Calculated properties

formula & case & theory & remark & result \\
\hline
dimerized Si$_{0.5}$Ge$_{0.5}$(100)-(2×1) with all dimer atoms singly capped by fluorine & etch step F2(g) → F (on a further Ge) + F (on the site's neighbour Ge and a further Si), with the surface's Ge-Si parted (the first reaction of F2 near the Ge-Ge back bond of (*Ge)(*Si)(*SiF)GeF), near the site: one Ge that starts bonded to Si at 2.37, Ge at 2.43, Ge at 2.45 and Ge at 2.45 Å, 1.22 nm² cell & rev-vdW-DF2//r2SCAN+rVV10 & not checked against measurements; one random arrangement of the alloy & adsorption energy ΔE$_{ads}$ of the unreacted species (more negative = more strongly bound) -0.16 eV; reaction energy from separated reactants to product -5.07 eV \\
α-cristobalite SiO2(101) with 4.9 single silanols per nm² & reaction O-W(NtBu)2(NMe2)* + NH3 → O-W(NtBu)2(NH2)* + HNMe2 (co-reactant's ligand exchange; following O-H* + W(NtBu)2(NMe2)2 → O-W(NtBu)2(NMe2)* + HNMe2; the grafted W is bonded to one O of the surface), 1.63 nm² cell & RPBE//r2SCAN+rVV10 & not checked against measurements & binding energy of the reactant to the surface (negative if bound) -0.35 eV; E$_{rxn}$ (non-interacting reactants to non-interacting products) 0.12 eV; E$_{rxn}$ at the preferred site among those considered (non-interacting reactants to non-interacting products) 0.00 eV; net energy change for adsorption plus surface reaction, starting from separated reactants and excluding product desorption 0.91 eV; desorption energy E$_{des}$ of the gaseous product -0.79 eV \\
bare AlN(10-10) & reaction C3H8(g) → CH(CH3)2* + H* (dissociative adsorption; CH(CH3)2 goes to the Al atom and H to the N atom) at two top atoms that face each other across a trough (bare Al and bare N), 1.23 nm² cell & rev-vdW-DF2//r2SCAN+rVV10 & not checked against measurements & binding energy of the reactant to the surface (negative if bound) -0.53 eV; reaction energy relative to the separated reactants -1.00 eV \\
Ge(100)-2×1 with both atoms of every dimer capped by a single H & reaction Ge-H* + SiH2Cl2 → Ge-Cl* + SiH3Cl (ligand's swap with surface hydrogen), 1.28 nm² cell & ωB97M-V//r2SCAN+rVV10 with a CCSD(T) cluster correction & not checked against measurements & E$_{ads}$ of the unreacted molecule (negative = bound) -0.36 eV; reaction energy with both reactants and products at infinite separation 0.19 eV; E$_{rxn}$ with the gaseous product still adsorbed, relative to the separated reactants -0.12 eV; E$_{des}$ of the gaseous product 0.32 eV \\
fluorinated monoclinic HfO$_{2}$(-111) surface at a F coverage of 18.3 nm⁻² & ligand transfer F* + SiH4 → H* + SiH3F, which hands H to a top Hf atom (originally bonded to 5 F and 3 O), 1.31 nm² cell & ωB97M-V//r2SCAN+rVV10 & not checked against measurements; the starting site has a lower form; the surface is metastable, as it has a lower form & adsorption energy E$_{ads}$ prior to reaction, with negative values for exothermic adsorption -0.32 eV; energy change from the separated reactants to the products as adsorbed, desorption not included 0.74 eV; reaction energy ΔE = E(separated products) − E(separated reactants), lowest-energy surface structure found 0.74 eV \\
clean (110) facet of In$_{0.5}$Ga$_{0.5}$As & etch step COF2(g) → COF (on 1 As) + F (on 1 In) (COF2 breaking its C-F bond), 1.46 nm² cell & HSE06-D3(BJ)//r2SCAN+rVV10 & not checked against measurements; the adsorbed state is a chemically bound adduct; the alloy is an ordered stand-in; the path starts from an adduct & adsorption energy ΔE$_{ads}$ of the unreacted species (more negative = more strongly bound) -0.36 eV \\
hydroxylated cubic bixbyite In$_{2}$O$_{3}$(111) with 3.4 bridging OH groups per nm² & reaction OH* + N2H4 → NHNH2* + H2O (surface group's replacement), 1.78 nm² cell & HSE06-D3(BJ)//r2SCAN+rVV10 & not checked against measurements & E$_{ads}$ of the unreacted molecule (negative = bound) -1.35 eV; reaction energy with both reactants and products at infinite separation -0.35 eV; E$_{rxn}$ with the gaseous product still adsorbed, relative to the separated reactants -1.00 eV; E$_{des}$ of the gaseous product 0.65 eV \\
Si(111) with a monolayer of H (one on each outermost Si atom) & etch step H2O2(g) → H2O (near the surface, with no covalent bond to it) + O (on a further Si), with the surface's Si-Si parted, and Si-H formed (the first reaction of H2O2 near the Si-Si back bond of (*Si)3Si(OH)), 1.15 nm² cell & HSE06-D3(BJ)//r2SCAN+rVV10 & not checked against measurements & adsorption energy ΔE$_{ads}$ of the unreacted species (more negative = more strongly bound) -0.41 eV; reaction energy from separated reactants to product -3.06 eV \\
TiN(111), with a full layer of NH in the places of the next N & reaction N-H* + AlMe2(OiPr) → N-AlMe(OiPr)* + CH4 (first ligand exchange), 0.93 nm² cell & RPBE//r2SCAN+rVV10 & not checked against measurements & E$_{ads}$ of the unreacted molecule (negative = bound) 0.19 eV; reaction energy with both reactants and products at infinite separation -1.18 eV; E$_{rxn}$ with the gaseous product still adsorbed, relative to the separated reactants -1.09 eV; E$_{des}$ of the gaseous product -0.09 eV \\
clean GaN(10-10) & reaction SiH4(g) → SiH3* + H* (dissociative adsorption; SiH3 goes to the N atom and H to the Ga atom) at two top atoms that face each other across a trough (bare Ga and bare N), 1.32 nm² cell & RPBE//r2SCAN+rVV10 & not checked against measurements & E$_{ads}$ of the unreacted molecule (negative = bound) 0.05 eV; reaction energy relative to the separated reactants -0.96 eV \\
hydroxylated anatase TiO$_{2}$(001) with 4.7×10¹⁴ cm⁻² terminal OH groups & reaction OH* + H2O2 → OOH* + H2O (surface group's replacement), 1.28 nm² cell & ωB97M-V//r2SCAN+rVV10 & not checked against measurements & E$_{ads}$ of the unreacted molecule (negative = bound) -0.73 eV; reaction energy with both reactants and products at infinite separation 0.03 eV; energy change from the separated reactants to the separated products, at the energetically preferred site found -0.24 eV; E$_{rxn}$ with the gaseous product still adsorbed, relative to the separated reactants -0.60 eV; E$_{des}$ of the gaseous product 0.63 eV \\
β-Si3N4(0001) with 6.0 F and 6.0 NH per nm² & ligand transfer F* + SiHCl(CH3)2 → Cl* + SiHF(CH3)2, which hands Cl to a top Si atom (originally bonded to 3 N and 1 F), 1.50 nm² cell & rev-vdW-DF2//r2SCAN+rVV10 & not checked against measurements & adsorption energy E$_{ads}$ prior to reaction, with negative values for exothermic adsorption -0.44 eV; energy of the separated products relative to the separated reactants 0.23 eV; energy change from the separated reactants to the products as adsorbed, desorption not included -0.18 eV; desorption energy (E$_{des}$) of the gas-phase product 0.40 eV \\
clean InN (10-10) & reaction GaCl3(g) → GaCl2* + Cl* (dissociative adsorption; GaCl2 goes to the In atom and Cl to the N atom) at two top atoms that face each other across a trough (bare In and bare N), 1.61 nm² cell & rev-vdW-DF2//r2SCAN+rVV10 & not checked against measurements; a carrier lies partly on the slab's underside & E$_{ads}$ of the unreacted molecule (negative = bound) -3.12 eV; reaction energy relative to the separated reactants -1.26 eV \\
cubic (zinc-blende) ZnS(110) with one H$_{2}$S per top Zn, 1/3 dissociated as SH + H & etch step *Zn + *SH + HCl(g) → *Zn-Cl + H2S(g) (HCl turning SH into H2S), 1.22 nm² cell & RPBE//r2SCAN+rVV10 & not checked against measurements; the reference surface relaxed to a lower form & adsorption energy E$_{ads}$ prior to reaction, with negative values for exothermic adsorption 0.00 eV; energy of the separated products relative to the separated reactants -0.46 eV; most favorable ΔE$_{r}$ among the sites examined, with reactants and products both at infinite separation -0.44 eV \\
wurtzite ZnO(10-10) surface, hydroxylated to 3.0 terminal OH nm⁻² and 3.0 bridging OH nm⁻², with 3.0 H$_{2}$O nm⁻² & reaction O-H* + MgCp2 → O-Mg(C5H5)* + CpH (first ligand exchange), 1.34 nm² cell & r2SCAN+rVV10 & not checked against measurements; other bonds change too & E$_{ads}$ of the unreacted molecule (negative = bound) -1.43 eV; reaction energy with both reactants and products at infinite separation -1.04 eV; E$_{rxn}$ with the gaseous product still adsorbed, relative to the separated reactants -1.73 eV; E$_{des}$ of the gaseous product 0.69 eV \\
(001) SnF$_{4}$ & ligand transfer F* + TiCl4 → Cl* + TiFCl3, which hands Cl to a top Sn atom (originally bonded to 6 F; already with 2 Cl in place of as many F), 1.65 nm² cell & rev-vdW-DF2//r2SCAN+rVV10 & not checked against measurements & adsorption energy E$_{ads}$ prior to reaction, with negative values for exothermic adsorption -0.33 eV; energy of the separated products relative to the separated reactants 0.09 eV; energy change from the separated reactants to the products as adsorbed, desorption not included -0.17 eV; desorption energy (E$_{des}$) of the gas-phase product 0.26 eV \\
(01-12) InF$_{3}$ & ligand transfer F* + NbCl5 → Cl* + NbFCl4, which hands Cl to a top In atom (originally bonded to 6 F), 1.17 nm² cell & rev-vdW-DF2//r2SCAN+rVV10 & not checked against measurements & adsorption energy E$_{ads}$ prior to reaction, with negative values for exothermic adsorption -1.39 eV; energy of the separated products relative to the separated reactants -0.57 eV \\
OH-functionalized amorphous Ta$_{2}$O$_{5}$ (4.7 groups/nm²) & reaction O-TiCl3* + H2O → O-TiCl2(OH)* + HCl (co-reactant's ligand exchange; following O-H* + TiCl4 → O-TiCl3* + HCl; the grafted Ti is bonded to two O and one OH of the surface), 1.27 nm² cell & r2SCAN+rVV10 & not checked against measurements; one patch of a glass that a learned potential made & binding energy of the reactant to the surface (negative if bound) -0.95 eV; E$_{rxn}$ (non-interacting reactants to non-interacting products) 0.23 eV; E$_{rxn}$ at the preferred site among those considered (non-interacting reactants to non-interacting products) 0.00 eV; net energy change for adsorption plus surface reaction, starting from separated reactants and excluding product desorption -0.25 eV; desorption energy E$_{des}$ of the gaseous product 0.48 eV \\
diamond(100)-(2×1), with one H on each dimer atom & etch step (*C)2CH2 + H(g) → (*C)CH3 + *C• (H• breaking the C-C back bond; once the site has reacted with 1 H2), 1.01 nm² cell & ωB97M-V//r2SCAN+rVV10 with a CCSD(T) cluster correction & not checked against measurements & adsorption energy E$_{ads}$ prior to reaction, with negative values for exothermic adsorption 0.00 eV; reaction energy from the separated reactants to the product 0.10 eV \\
otherwise clean (110)-oriented InAs surface & reaction AsH3(g) + Cl* → AsH2* + HCl(g) (exchange with a surface group; the molecule's H atom bonds to the surface group's Cl atom, and the rest of the molecule stays on the surface) at a surface In atom, a neighbouring As bears H, 1.57 nm² cell & ωB97M-V//r2SCAN+rVV10 & not checked against measurements & E$_{ads}$ of the unreacted molecule (negative = bound) -0.61 eV; reaction energy with both reactants and products at infinite separation 0.84 eV \\
unpassivated MgO(100) surface & reaction AlMe3 → AlMe2* + Me* (dissociative adsorption), 1.41 nm² cell & rev-vdW-DF2//r2SCAN+rVV10 & not checked against measurements & E$_{ads}$ of the unreacted molecule (negative = bound) -1.66 eV; reaction energy relative to the separated reactants 0.30 eV \\
hydroxylated α-Al2O3(0001), with 15.3 bridging OH per nm² & reaction O-H* + Mn(iPr-amd)2 → O-Mn(iPr-amd)* + HiPr-amd (first ligand exchange; iPr-amd = N,N'-diisopropylacetamidinato), 1.37 nm² cell & rev-vdW-DF2//r2SCAN+rVV10 & not checked against measurements; a bond of the adsorbed molecule has already changed & E$_{ads}$ of the unreacted molecule (negative = bound) -1.01 eV \\
β-Ga$_{2}$O$_{3}$(010) slab hydroxylated with 5.8 terminal and 5.8 bridging OH per nm² & reaction O-H* + SiCl4 → O-SiCl3* + HCl (first ligand exchange), 1.37 nm² cell & rev-vdW-DF2//r2SCAN+rVV10 & not checked against measurements; includes a rearrangement of the surface; other bonds change too & binding energy of the reactant to the surface (negative if bound) -0.94 eV \\
unpassivated InP(110) surface & reaction MeOH → OMe* + H* (dissociative adsorption), 1.47 nm² cell & RPBE//r2SCAN+rVV10 & not checked against measurements & E$_{ads}$ of the unreacted molecule (negative = bound) -0.41 eV; reaction energy relative to the separated reactants 0.06 eV \\